{"compound": "ordered W₀.₃₇₅Mo₀.₆₂₅N", "space_group": "Cm", "system": "biaxial ε∥ = +1%, (001) plane", "method": "PET-MAD-S 1.6 (machine-learned potential)", "energy relative to the unstrained cell [meV/atom]": 2.736, "mean in-plane stress, positive in tension [GPa]": 4.285}
{"compound": "BN", "space_group": "P-6m2", "system": "+2% biaxial strain parallel to (0001), zero out-of-plane strain", "method": "rev-vdW-DF2", "energy relative to the unstrained cell [meV/atom]": 22.64, "mean in-plane stress, positive in tension [GPa]": 19.63}
{"compound": "SnSi₂", "space_group": "I-4m2", "system": "biaxial ε∥ = +0.8%, (110) plane", "method": "PET-MAD-S 1.6 (machine-learned potential)", "energy relative to the unstrained cell [meV/atom]": 1.012, "mean in-plane stress, positive in tension [GPa]": 0.818}
{"compound": "GeSi₂O₆", "space_group": "C2", "system": "biaxial ε∥ = -2.4%, (001) plane", "method": "rigid-ion Morse (force field)", "energy relative to the unstrained cell [meV/atom]": 3.818, "mean in-plane stress, positive in tension [GPa]": -1.935}
{"compound": "rock-salt AgCl", "space_group": "Fm-3m", "system": "biaxial ε∥ = +1%, (001) plane", "method": "r²SCAN+D3(BJ)", "energy relative to the unstrained cell [meV/atom]": 0.811, "mean in-plane stress, positive in tension [GPa]": 0.701}
{"compound": "RbCl", "space_group": "Pm-3m", "system": "+1.2% uniaxial strain along [110]", "method": "PBEsol", "energy relative to the unstrained cell [meV/atom]": 0.274, "uniaxial stress, positive in tension [GPa]": 0.295}
{"compound": "V2O5", "system": "sheet, +0.75% biaxial strain in its plane", "method": "PET-OMAD-S (machine-learned potential)", "energy relative to the unstrained cell [meV/atom]": 0.894, "mean in-plane stress, positive in tension [N/m]": 1.256}
{"compound": "TaNbAsP", "space_group": "Imm2", "system": "-1.5% biaxial strain in the (001) plane", "method": "r2SCAN", "energy relative to the unstrained cell [meV/atom]": 8.717, "mean in-plane stress, positive in tension [GPa]": -5.592}
{"compound": "CuInW₂O₈", "space_group": "C2/c", "system": "biaxial ε∥ = +1%, (001) plane", "method": "PBEsol", "energy relative to the unstrained cell [meV/atom]": 1.087, "mean in-plane stress, positive in tension [GPa]": 1.794}
{"compound": "ordered Bi₂Se₁.₅Te₁.₅", "space_group": "Pm", "system": "+1.5% biaxial strain parallel to (001), zero out-of-plane strain", "method": "PBE+D3(BJ)", "energy relative to the unstrained cell [meV/atom]": 3.581, "mean in-plane stress, positive in tension [GPa]": 1.192}
{"compound": "HoB2", "space_group": "P6/mmm", "system": "+1% biaxial strain in the (0001) plane", "method": "MACE-MPA-0 (machine-learned potential)", "energy relative to the unstrained cell [meV/atom]": 2.970, "mean in-plane stress, positive in tension [GPa]": 3.975}
{"compound": "Ta2Nb2AsP3", "space_group": "Cm", "system": "+2.4% biaxial strain in the (010) plane", "method": "PET-MAD-S 1.6 (machine-learned potential)", "energy relative to the unstrained cell [meV/atom]": 17.02, "mean in-plane stress, positive in tension [GPa]": 6.837}